Q: What does revPBE give for a (100) slab of ordered PbSe0.6Te0.4 (C2/m, no. 12) (film 6.5 angstroms in thickness)?
A: The calculated bandgap energy is 0.37 eV.